Computed values

When AlBP2 (P3m1, No. 156) is calculated with DFT (LDA), the theoretical VBM–CBM gap is 0.46 eV.